First-principles data

Compound & Symmetry & System & Functional & Remark & Result & experiment \\
\hline
rutile ZnF$_{2}$ & - & pressure: 2.5 GPa & PBEsol & without LO-TO splitting & top zone-centre optical mode 526 cm^-1 & ZnF2 (rutile, P42/mnm) at ambient pressure: highest zone-centre phonon = 522 cm⁻¹ (B2g Raman) \\
PdAuSn$_{8}$ & C222, No. 21 & - & SevenNet-0 (machine-learned potential) & - & atomic volume 25.6 Å³ per atom & - \\
Ge$_{2}$SbInTe$_{5}$ & P3m1, No. 156 & P3m1 ordering, 10% unlike pairs & r²SCAN & - & electronic density of states near the Fermi level (within about 0.4 eV) 0.309 states/eV per atom & - \\
LiAg$_{2}$CuSe$_{2}$ & P$\bar{6}$m2, No. 187 & - & PET-OMAD-S (machine-learned potential) & - & elastic tensor component C$_{11}$ 86.94 GPa; elastic tensor component C$_{12}$ 90.69 GPa; elastic tensor component C$_{13}$ 65.90 GPa; elastic tensor component C$_{33}$ 70.27 GPa; elastic tensor component C$_{44}$ -0.59 GPa & - \\